DFT results

compound	system	method	remark	Rh 3d5/2 core-level binding energy relative to E<sub>F</sub> (calibrated against one experimental peak) [eV]	rhodium 3d5/2 core-electron binding energy shift (ΔCEBE) from the same level in the substrate [eV]
clean Rh(111)	surface Rh atom (bonded to 9 Rh, and to Cl of the adsorbate; 0.1 Å above the adsorbate-free surface's top heavy atom; one of 2 alike) beside intact adsorbed GaCl3, coverage 1.01 per nm²	RPBE ΔSCF on r2SCAN+rVV10 geometries	its lab check passed, but had no case like this; at best metastable, as a reacted form is lower	307.01	-0.21